Compound	Space group	Case	Method	Result
Ag3Ni2Ti3	P-62m, no. 189	-	MACE-MPA-0 (machine-learned potential)	bulk modulus K 114 GPa
NaBiHf2O6	R3	+3% uniaxial strain along [11-20]	DFT (r2SCAN)	strain energy 7.154 meV/atom; uniaxial normal stress (compression negative) 5.733 GPa
magnesium tin nitride	R3m, no. 160	-	DFT (r2SCAN)	volume per atom 14 A^3/atom
WP2	C2/m	+5.4% shear strain between [100] and [010]	LAK	average DOS within approximately ±0.2 eV of the Fermi level 0.260 states/eV per atom